| formula | space group | system | functional | remark | result |
|---|---|---|---|---|---|
| 4H-SiC | - | nitrogen–vacancy complex (NSi–VSi), in the energetically most favorable arrangement on its migration route | HSE06 | not checked against measurements | trace of the relaxation volume tensor for q = -2, EF at the VBM -8.7 Å³; V_rel (q = -2, EF = CBM) -9.4 Å³ |
| monoclinic HfO2 | P21/c | calcium interstitial (Ca_i), in the energetically most favorable arrangement on its migration route | r2SCAN | a rival form or path lies close; not checked against measurements | trace of the relaxation volume tensor for q = +2, EF at the VBM 14.7 Å³; V_rel (q = +2, EF = CBM) 16.4 Å³ |
| theta-Al2O3 | - | nitrogen-for-oxygen substitution (NO), lowest-energy configuration for each charge state | DD-r2SCAN | not checked against measurements | trace of the relaxation volume tensor for q = +1, EF at the VBM 3.9 Å³; V_rel (q = +1, EF = CBM) 11.1 Å³; dE_f/dε_∥ ((001) biaxial strain, tension positive, charge state +1, EF = E_VBM) -244 meV/%; strain sensitivity of the charged-state formation energy at the VBM, q = +1, uniaxial tensile stress along [100], signed per unit tensile strain -142 meV/% |
| beta-Si3N4 | - | cadmium-for-silicon substitution (CdSi), lowest-energy configuration for each charge state | r2SCAN | not checked against measurements | trace of the relaxation volume tensor for q = -1, EF at the VBM 15.7 Å³; V_rel (q = -1, EF = CBM) 13.4 Å³ |
| α-GaN | - | boron–fluorine complex (BGa–FN), lowest-energy configuration for each charge state | DD-r2SCAN | not checked against measurements | trace of the relaxation volume tensor for q = +2, EF at the VBM -4.2 Å³; V_rel (q = +2, EF = CBM) 7.9 Å³; dE_f/dε_∥ ((001) biaxial strain, tension positive, charge state +2, EF = E_VBM) -31 meV/%; dE_f/dε for uniaxial stress ∥ [100] (ε > 0 in tension, q = +2, EF = E_VBM, min. over orientations) -48 meV/%; maximum strain derivative of the defect formation energy over orientations, uniaxial tension along [100], charge state +2, Fermi level at the VBM 66 meV/% |
| diamond cubic Si | - | copper interstitial (Cu_i), in the energetically most favorable arrangement on its migration route | HSE06 | the same calculation in r2SCAN missed its lab check | trace of the relaxation volume tensor for q = +1, EF at the VBM 6.3 Å³; V_rel (q = +1, EF = CBM) 3.4 Å³ |
| diamond (C) | - | aluminum–hydrogen complex (Al_C–H_i), lowest-energy configuration for each charge state | r2SCAN | - | V_rel (q = 0) 12.4 Å³; minimum dE_f/dε over defect orientations for biaxial tensile strain in the (001) plane, charge state 0 -651 meV/%; (dE_f/dε_∥)_max over orientations, (001) biaxial strain, tension positive, q = 0 -574 meV/%; rate of change of the formation energy with uniaxial-stress tensile strain along [110], q = 0, lowest value over orientations -365 meV/%; maximum ∂E_form/∂ε over orientations, uniaxial tension along [110] with lateral relaxation, charge state 0 -201 meV/% |
| bixbyite In2O3 | Ia-3 | yttrium-for-indium substitution (YIn), lowest-energy configuration for each charge state | DD-r2SCAN | not checked against measurements | V_rel (q = 0) 4.9 Å³; minimum dE_f/dε over defect orientations for biaxial tensile strain in the (001) plane, charge state 0 -63 meV/%; (dE_f/dε_∥)_max over orientations, (001) biaxial strain, tension positive, q = 0 -50 meV/%; rate of change of the formation energy with uniaxial-stress tensile strain along [110], q = 0, lowest value over orientations -35 meV/%; maximum ∂E_form/∂ε over orientations, uniaxial tension along [110] with lateral relaxation, charge state 0 0 meV/% |